DFT results

bare Cu(111), reaction EtSH → SH* + C2H5* (EtSH = ethanethiol), 0.88 nm² cell
functional: optB88-vdW//r2SCAN+rVV10
remark: not checked against measurements
reaction energy with the products still adsorbed, referenced to the separated reactants: -0.61 eV

gaseous SnMe3(NC4H8), name: trimethyl(pyrrolidino)tin
functional: PBE0-D3(BJ)//ωB97X-D3(BJ)
remark: not checked against measurements; the ion is at best metastable
electron affinity (adiabatic): -0.42 eV
anion VDE: 0.97 eV

Ce-doped polar orthorhombic ZrO₂ (Pca2₁) with Ce on 3.12% of cation sites, 0 GPa, one Zr₃₁CeO₆₄ quasirandom supercell, spatially uniform +P to −P switching, cross-plane oxygen motion through Pbcm
functional: DFT (r2SCAN)
remark: the same calculation in r2SCAN+rVV10 missed its lab check; real films switch at far lower fields
E_c (intrinsic, max. path slope, forward): 14.3 MV/cm
E_c (intrinsic, max. path slope, backward): 14.3 MV/cm

first transition state in the aqueous cleavage of the Si-O bond of SiF2-O in the ring SiF2O(SiH2O)2 (a cluster model of strained SiO2) by HF2⁻, 3 further explicit waters, etchant at 1 mol/L, associative path; at this point: Si-F forms
functional: B3LYP-D4/C-PCM
Si–O(leaving group) distance: 1.626 Å
imag. freq. (abs. value): 121 cm^-1
bond-forming Si–F distance: 2.271 Å
∠(incoming group···central atom–leaving group): 81 degrees

amorphous In-Ga-Zn-O (In:Ga:Zn = 5:1:3), O atom (bonded to 1 In, 1 Ga and 2 Zn; 2.78 Å from the defect) at an O vacancy (charge 0; the missing O was bonded to 2 In, 1 Ga and 1 Zn; nearest metals Ga at 1.7 Å, Zn at 1.7 Å, In at 2.5 Å, In at 3.0 Å and Ga at 3.5 Å)
functional: LAK on r2SCAN geometries
remark: such values missed their lab check; a learned potential made the glass
C_Q(¹⁷O): -2.69 MHz

clean β-Si₃N₄(0001) surface, band of the symmetric Si-N stretch of N bonded to Hf and two Si (mixed with the skeletal bend at Si bonded to Cl, Hf and three N; one mode per cell) at the reacting site after the step HfCl4 → HfCl3* + Cl*, 1.5 nm² surface cell
functional: HSE06-D3(BJ)
remark: not checked against measurements; the product may have lower forms; less sure, as it couples to atoms that were held
IR intensity per cell with the field normal to the surface: 130 km/mol

antipolar orthorhombic (Pbca) HfO2 with Y on 6.25% of the cation sites, Sc on 6.25% of the cation sites and compensating vacancies on 3.12% of the O sites, stress-free, one quasi-random Hf28Y2Sc2O62 cell
functional: DFT-PBEsol
remark: not checked against measurements
theoretical VBM–CBM gap (counting any defect levels): 3.96 eV

amorphous In-Ga-Zn-O (In:Ga:Zn = 2:1:1), H atom (neighbours Ga at 1.63 Å (which has 3 O), Ga at 1.79 Å (4 O); nearest O at 2.41 and 2.48 Å) at an O vacancy holding one H (charge -1; as H on metal; the missing O was bonded to 2 Ga and 1 Zn; nearest metals Ga at 1.7 Å, Ga at 1.9 Å, Zn at 2.4 Å, Ga at 2.6 Å and Ga at 3.7 Å)
functional: LAK on r2SCAN geometries
remark: such values missed their lab check, which had only other elements; a learned potential made the glass; the structure isn't a minimum in HSE06; metals trap two of the electrons, and in HSE06 such forms are almost never as stable as charge +1
²H C_Q: 0.096 MHz
quadrupolar asymmetry: 0.06

the gas-phase dissociation AlMe(NH2)2 → AlMe(NH2) + NH2
functional: B2GP-PLYP-D3(BJ)//ωB97X-D3(BJ)
remark: not checked against measurements
dissociation energy at 0 K: 4.57 eV

polar orthorhombic zirconium dioxide, Bi atom occupying a Zr lattice site (BiZr)
functional: r2SCAN with HSE06 band edges
remark: a further charge may be stable; this method missed its lab check
highest stable charge q: 1 e
lowest stable charge state: -1 e

amorphous Al2O3 with 7.2 OH per nm², N atom (bonded to 2 C, and to Al of the surface) of intact adsorbed imidazole, coverage 0.90 per nm²
functional: HSE06 ΔSCF on r2SCAN+rVV10 geometries
remark: one small patch, and a learned potential made the glass; the surface is metastable, as it has a lower form
N 1s core-level binding energy (CLBE, from the surface's pre-adsorption vacuum level, aligned to one measured peak): 405.55 eV

Ni(CH₂CHCH₂) adsorbed on the Al/Ni-terminated (110) surface of NiAl precovered with Al at 12.8 nm⁻², supercell area of 0.94 nm²
functional: rev-vdW-DF2
shortest interfacial Ni–Al bond, adsorbate Ni to surface Al: 2.49 Å
shortest interfacial C–Al bond, adsorbate C to surface Al: 2.04 Å
Ni-C bond length of the adsorbed species: 2.23 Å
longest carbon-hydrogen bond length in the adsorbate: 1.10 Å
max. C-C bond length (adsorbate): 1.45 Å